First-principles data

| Compound | System | Theory | Remark | Transition-state energy above the lowest-lying metastable state on the migration path across [010] [eV] |
|---|---|---|---|---|
| Mo vacancy in C11b-MoSi2(101) (Si termination) | most stable bulk-truncated termination | PBEsol | the same calculation in r2SCAN missed its lab check on pure metals' adatoms; its lowest form is Si vacancy plus Si on Mo's site; a lower path may exist; may depend on the cell's size; may not be converged with the cell's size; this ideal face wouldn't be stable in equilibrium | 3.53 |